Computed values

Crystal & Case & Functional & Remark & Carbon-aluminum distance in the transition-state geometry, for the bond that forms [angstrom] & Aluminum-fluorine distance in the transition-state geometry, for the bond that forms [angstrom] & Al-C separation at the saddle point (bond broken in the reaction) [angstrom] & F-Al separation at the saddle point (bond broken in the reaction) [angstrom] & Lower-bound estimate of the imaginary harmonic frequency at the transition state [cm^-1] \\
\hline
amorphous Al$_2$O$_3$ film surface carrying 7.2 fluorine atoms per nm² & ligand transfer F* + Al(C2H5)3 → C2H5* + AlF(C2H5)2, which hands C2H5 to a top Al atom (originally bonded to 2 O and 2 F), 1.11 nm² supercell & r2SCAN+rVV10 & one patch of a glass that a learned potential made; the surface is metastable, as it has a lower form & 2.01 & 1.76 & 2.60 & 1.90 & 106 \\